Simulation summary

layered perovskite potassium tetrafluoronickelate(II), (001) face, 19.4-Å-thick slab; PBEsol (remark: not the ground state); ionization potential 3.75 eV
tetragonal Ba$_{2}$LaRh (P4/nmm), yttrium substitutional on barium (Y$_{\mathrm{Ba}}$) (13-fold site), substitution level 1/16; BEEF-vdW (remark: doubtful: the moment doesn't fit the electron count, so bands are partly filled on this k-mesh); total spin magnetic moment of the cell 0.647 μB; maximum local spin moment 0.035 μB
orthorhombic BaEu$_{2}$NiO$_{5}$ (Immm), (100) face, 7.5-Å-thick slab; r²SCAN; work function Φ 3.12 eV
Ta$_{4}$WRu, (110)-oriented film, roughly 9 Å in thickness, outermost Ru sites occupied by Os; HSE12s; near-Fermi-level density of states (DOS, window half-width ≈ 0.2 eV) 0.537 states/eV per atom
CsCl-type AlY, (110) face, 12.6-Å-thick slab; PBEsol; work function Φ 3.54 eV
tetragonal YCo$_{4}$Sn$_{2}$Ge$_{4}$ (I-42m), (001) face, 12.5-Å-thick slab; PET-OMat-S (machine-learned potential); specific surface energy 1.08 J m⁻²
YNbO4 (P2/c), neutral Nb-on-Y antisite, 24-atom cell; HSE06; computed largest spacing between adjacent energy levels near the Fermi level 2.591 eV; computed gap between the highest occupied and lowest unoccupied levels 1.479 eV; total spin magnetic moment of the cell 2 μB; maximum local spin moment 0.621 μB [measured: undoped YNbO4 (C2/c): band gap = 4.1 eV]
rhombohedral Sn$_{3}$GeSi$_{2}$N$_{8}$ (R3m), neutral nitrogen vacancy defect (Vac$_{\mathrm{N}}$) (next to 1 Ge), pure-element reservoirs, 28-atom supercell; HSE06 (remark: doubtful: it includes the strain energy of another functional's geometry); energy of formation 2.22 eV